Computed values

Crystal	Case	Functional	Remark	Result
a-InGaZnO4 surface at a coverage of 6.9 OH/nm²	band of the scissor of CH2 bonded to C and Zn (one mode per cell) at the reacting site before the step O-H* + O-ZnEt* → (O)2Zn* + C2H6 (earlier: ZnEt2 binds at O-H and loses Et as C2H6), cell area 1.2 nm²	rev-vdW-DF2	such values missed their lab check in r2SCAN+rVV10; one small patch, and a learned potential made the glass	harmonic vibrational frequency 1405 cm⁻¹
Q³ α-cristobalite SiO2(101) surface (4.9 SiOH nm⁻²)	band of the Si-O stretch of OH bonded to Si (mixed with the bend of OH bonded to Si; motion of the slab's own bonds; 6 modes per cell) at the reacting site before the step O-H* + SiMe2(NMe2)2 → O-SiMe(NMe2)2* + CH4, cell area 1.6 nm²	r²SCAN+rVV10	such values missed their lab check in r2SCAN+rVV10	intensity-weighted average harmonic wavenumber 916 cm⁻¹; harmonic vibrational frequency upon H-to-D isotopic substitution 879 cm⁻¹